{"compound": "reaction of Sn(CH3)2I2 with HI to form Sn(CH3)I3 and CH4 in the gas phase", "method": "ωB97X-D3(BJ)", "length of the new tin–iodine bond in the first reaction product [Å]": 2.63, "Mayer bond order of the first product's new tin–iodine bond": 1.05, "first product's Hirshfeld charge on tin [e]": 0.36, "interatomic distance R(H-C) of the newly created bond in the second product [Å]": 1.10, "H–C Mayer bond order in the second product (new bond)": 1.00}